DFT results

CuPt-ordered InP0.5As0.5 by HSE06@PBE => theoretical band gap 0.73 eV
hexagonal ordered W0.25Mo0.75S2 (space group P-6m2, no. 187), biaxial ε∥ = +2%, (0001) plane by HSE06@PBE => theoretical band gap 1.19 eV
orthorhombic ZnB2CSi (space group Pmn2_1, no. 31), at p = 6 GPa by TPSS => theoretical band gap 0.00 eV
Hf2SnS5Se, ultrathin sheet by HSE06 hybrid DFT => theoretical band gap 1.61 eV